compound & space group & case & functional & remark & result \\
\hline
the Ni adatom on Al/Ni-terminated CsCl-type NiAl(110) & - & ideal cut & RPBE & not checked against measurements & E_f,eff (300 °C, stoichiometric bulk reference) 1.24 eV \\
Pd monovacancy on the Pd termination of Fe2P-type Pd2Si(10-11) & - & lowest-energy termination, no surface reconstruction & RPBE & not checked against measurements; the crystal distorts easily, so it may depend on the cell & E_f,eff (300 °C, stoichiometric bulk reference) 0.33 eV \\
Cu3Al & Pmmn, no. 59 & missing aluminum atom, cell chosen so that a < b & r2SCAN meta-GGA & this method missed its lab check on diffusion in compounds; its lowest form is Cu vacancy plus Cu on Al's site & effective energy of formation of the defect at 300 °C, stoichiometric crystal 1.35 eV \\
single titanium atom adsorbed on the Si/Ti-terminated (010) face of TiSi in the FeB structure & - & non-reconstructed surface & DFT (PBEsol) & not checked against measurements; its lowest form is Ti on Si's site plus Si adatom; uses lower magnetic states in which it wasn't relaxed; this ideal face wouldn't be stable in equilibrium & E_f,eff (300 °C, stoichiometric bulk reference) 0.94 eV \\
single Si adatom on R-3m CaSi2(10-11) with mixed Ca/Si termination & - & lowest-energy termination, no surface reconstruction & DFT (PBEsol) & not checked against measurements; may include the magnetism of the slab's underside; uses lower magnetic states in which it wasn't relaxed; this ideal face wouldn't be stable in equilibrium & E_f,eff (300 °C, stoichiometric bulk reference) -0.58 eV \\
VSi2 & P6222 & Si on V's site paired with one V vacancy & DFT (PBEsol) & the same calculation in r2SCAN missed its lab check on diffusion in compounds & effective energy of formation of the defect at 300 °C, stoichiometric crystal 5.04 eV \\
Ru monovacancy on the Si termination of CsCl-type RuSi(210) & - & lowest-energy termination, no surface reconstruction & r2SCAN meta-GGA & not checked against measurements; this ideal face wouldn't be stable in equilibrium & E_f,eff (300 °C, stoichiometric bulk reference) -0.35 eV \\
Pd2Al3 & P-3m1, no. 164 & missing palladium atom & DFT (PBEsol) & the same calculation in r2SCAN missed its lab check on diffusion in compounds & effective energy of formation of the defect at 300 °C, stoichiometric crystal 0.97 eV \\